When adsorbed SiCl4 on CH3-terminated amorphous SiO2, with 4.1 CH3 per nm² bonded to surface Si (coverage 0.69 per nm², intact) is calculated with RPA+rSE@PBEsol//r2SCAN+rVV10 (remark: not checked against measurements; one small patch, and a learned potential made the glass; at best metastable, as a reacted form is lower in r2SCAN+rVV10), the binding energy to the surface (negative if bound) is -0.39 eV.
We ran ωB97M-V//r2SCAN+rVV10 on NH3 adsorbed on Si(111), with one OH on each top Si atom (coverage 0.87 per nm², intact) (remark: not checked against measurements; an idealized termination) and found that its binding energy to the surface (negative if bound) is -0.65 eV.